1. Ge3SSeTe (space group I4mm): DFT-PBEsol (remark: doubtful: the gap is so narrow that the bands may be inverted) CBM effective mass 0.19 m_e